1. chalcopyrite CuGaSe2 [I-42d], +3% biaxial strain in the (001) plane, other dimensions held: PET-OMAD-S+D3(BJ) (machine-learned potential) strain energy per atom 17.23 meV per atom, mean in-plane stress σ_∥ (positive = tensile) 4.136 GPa
2. Ge2STe [Pm], -0.8% biaxial strain in the (001) plane: DFT (PBE) mean atomic volume 26 Å3/atom